First-principles data

compound, space group, case, theory, remark, result
ZrSiO4, "I4_1/amd, No. 141", "La_Zr, lowest-energy structure taken separately for each charge", DD-r²SCAN, the supercell may bias an open shell's anisotropy; not checked against measurements, "lowest principal value of the force dipole tensor at defect charge q = +1, Fermi level at the top of the valence band (positive when it dilates the crystal) 25.5 eV; P_2 (principal elastic dipole components ordered P_1 ≤ P_2 ≤ P_3, positive = expansive), q = +1, E_F = E_VBM 29.2 eV; elastic dipole tensor, max. principal value (q = +1, E_F at VBM, > 0 for expansion) 32.7 eV"
amorphous SiO2 with 4.1 OH per nm², -, "reaction C8H11O2Si* + H2 → C8H12O2Si + H* at a full inhibitor layer of trimethoxy(phenyl)silane (bound by SiPh(OMe)3 + H* → SiC8H11O2* + CH4O; 2.1 per nm²), 1.45 nm² cell", ωB97M-V//r²SCAN+rVV10, r2SCAN+rVV10 missed its lab check on layers' densities and losses; one patch of a glass that a learned potential made; the slab has a lower form, "activation barrier from the adsorbed state 2.73 eV; TS energy relative to separated reactants 2.68 eV; reaction energy before product desorption, relative to the separated reactants 1.16 eV; ΔE_rxn (separated reactants → separated products) 2.01 eV; by-product desorption energy 0.85 eV"
the reaction SiI2CH3* → CH3* + SiI2* on Si-terminated C54-TiSi2(111), -, -, harmonic transition-state theory on r²SCAN+rVV10//rev-vdW-DF2, the same calculation in rev-vdW-DF2 missed its lab check on barriers, "log₁₀ of the forward rate constant k_f (s⁻¹) at 200 °C 2.2; log₁₀ of the forward rate constant k_f (s⁻¹) at 300 °C 4.0; log₁₀ of the forward rate constant k_f (s⁻¹) at 400 °C 5.3; log10 k_b (s⁻¹ per site, unit coverages) at 300 °C 6.5"
non-crystalline In–Ga–Zn oxide with [In]:[Ga]:[Zn] = 1:1:2, -, "Zn atom (neighbours O at 1.95, 1.98 and 2.07 Å; H at 1.58 Å; nearest metal Zn at 2.81 Å; 1.58 Å from the defect) at an O vacancy holding one H (charge -1; as H on metal; the missing O was bonded to 1 In and 2 Zn; nearest metals Zn at 1.6 Å, Zn at 1.9 Å, In at 2.0 Å, Zn at 3.0 Å and Zn at 3.1 Å)", r2SCAN, "such values missed their lab check; a learned potential made the glass; it may ionize in a larger cell; metals trap two of the electrons, and in HSE06 such forms are almost never as stable as charge +1", C_Q(⁶⁷Zn) -24.2 MHz; η (EFG) 0.63
Si–N bond cleavage by aqueous HF2⁻ in the silicon nitride cluster model Si(OH)3-NHSiH3, -, "1 M etchant, 3 more waters treated explicitly, associative channel", LC-ωPBE-D3(BJ)/SMD//B3LYP-D4, this method missed its lab check, "product-complex free energy at 25 °C, referenced to the free reactants -28.5 kJ mol⁻¹"
CuAl2, I4/mcm, "randomly placed Al atoms on Cu sites, 11.9 per 100 lattice sites, or 36% of the Cu sites", PBEsol, -, minimum interatomic distance r_min for Cu-Cu pairs 2.44 Å; shortest Cu–Al distance 2.39 Å; minimum interatomic distance r_min for Al-Al pairs 2.52 Å
splitting of adsorbed MoO2Cl into adsorbed MoO2 and one chlorine adatom on the silicon-terminated (10-11) plane of hexagonal MoSi2, -, -, harmonic transition-state theory on RPBE//rev-vdW-DF2, -, "log₁₀ of the forward rate constant k_f (s⁻¹) at 200 °C 4.6; log₁₀ of the forward rate constant k_f (s⁻¹) at 300 °C 6.0; log₁₀ of the forward rate constant k_f (s⁻¹) at 400 °C 6.9; log10 k_b (s⁻¹ per site, unit coverages) at 300 °C 7.8"
tetragonal (P42/nmc) ZrO2 with Sc on 3.12% of the cation sites and Nb on 3.12% of the cation sites, -, "stress-free, one quasi-random Zr30ScNbO64 cell", HSE06, not checked against measurements, pseudocubic short-axis length 5.070 Å; intermediate pseudocubic lattice parameter 5.071 Å; longest pseudocubic lattice parameter 5.201 Å
Mo((CH3)3CN)2N adsorbed on Mo/N-terminated β-Mo2N(001), -, -, rev-vdW-DF2, the program warned about an electronic state, minimum bond length from adsorbed-species molybdenum to surface nitrogen 2.00 Å; shortest Mo-Mo bond length at the adsorbate/surface interface 2.60 Å; minimum bond length from adsorbed-species nitrogen to surface molybdenum 1.99 Å; longest C–C bond in the adsorbed species 1.54 Å; longest Mo-N bond length in the adsorbate 1.97 Å; C–N bond length in the adsorbate 1.46 Å
zirconium at the coincidence-lattice interface of copper (111) with the oxygen-terminated (0001) face of α-quartz SiO2, -, "area per solute 0.66 nm², supercell with 4:1 surface cells, rotation angle 0°, in-plane strains in SiO2 of 2.8% and 2.8%", PBEsol, "the same calculation in r2SCAN missed its lab check; an idealized interface, with no sites tried inside the SiO2; the fracture surfaces are metastable; the conductor would break within itself first; the bare oxygen-rich face may have a lower form", "ΔW_sep per solute atom (Rice-Wang), solute on the Cu fracture surface, negative for embrittlement 3.49 eV"
amorphous In-Ga-Zn oxide (In:Ga:Zn = 2:1:2), -, "Zn atom (bonded to 4 O at 1.93 to 2.04 Å), defect-free, quenched sample 2", r2SCAN, such values missed their lab check; a learned potential made the glass, C_Q(⁶⁷Zn) 15.1 MHz; η (EFG) 0.64
"Zn–Au pair (neutral atoms, isolated)", -, "energies in the center-of-mass system, collision at zero impact parameter, lowest state found", scalar-relativistic CCSD(T), not checked against measurements, closest-approach distance at 1 eV 1.932 Å; closest-approach distance at 3 eV 1.816 Å; closest-approach distance at 10 eV 1.621 Å; closest-approach distance at 30 eV 1.401 Å; closest-approach distance at 100 eV 1.141 Å
gaseous InMe(NH2), -, name: amido(methyl)indium, ωB97M-V//ωB97X-D3(BJ), -, contribution of indium 5p atomic orbitals to the molecular orbital that loses an electron on vertical ionization 33 %; contribution of indium 5s atomic orbitals to the molecular orbital that loses an electron on vertical ionization 32 %; contribution of carbon 2p atomic orbitals to the molecular orbital that loses an electron on vertical ionization 15 %; contribution of nitrogen 2p atomic orbitals to the molecular orbital that loses an electron on vertical ionization 6 %; residual weight of the vertically ionized orbital after projecting out the occupied free-atom shells 7 %; RMS radius of the orbital vacated by vertical ionization 1.9 Å
GaN, -, Zr_Ga, HSE06 + a hydrogenic model with r²SCAN's band mass, less sure for a partly filled d or f shell; the host's gap may be too narrow; this method missed its lab check, (+/0) thermodynamic transition level above the valence band edge 3.19 eV; donor ionization energy (+/0) 0.03 eV
"initially bare Cu(100), after adsorbing 7.9 H per nm²", -, 1.01 nm² cell, r²SCAN+rVV10, "a rebuilt layer, which a real surface needn't reach; from a provisional projection", "baseline mean ICOHP per surviving Cu–Cu back bond, prior to modification, surface Cu that goes on to bond 2 added H -0.93 eV; mean ICOHP of the intact Cu–Cu back bonds after modification, for surface Cu bonded to 2 added H -0.73 eV"
"monoclinic ZrO2, space group P21/c, with Sr on 3.12% and Mo on 3.12% of cation sites", -, "fully relaxed Zr30SrMoO64 supercell, one special quasi-random structure", PBEsol, not checked against measurements, ε_∞ (mean) 5.43